Computed values

gaseous Ir(iPr-amd)⁻, doublet, rearranged, anion of: (N,N'-diisopropylacetamidinato)iridium by ωB97X-D3(BJ) (remark: a ground state's spin is unsure) => shortest Ir–N interatomic distance 1.980 angstrom
gaseous Ir(iPr-amd)(chd), chd: 1,3-cyclohexadiene, iPr-amd: N,N'-diisopropylacetamidinato by PBE0-D3(BJ) => shortest Ir-N distance, centre to ligand 2.070 angstrom, d$_{max}$(Ir-N), center to ligand 2.079 angstrom, shortest Ir-C distance, centre to ligand 2.077 angstrom, d$_{max}$(Ir-C), center to ligand 2.123 angstrom, intrinsic atomic orbital (IAO) charge of the central Ir atom 0.59 e, q(Ir) of the central atom from Bader analysis 0.66 e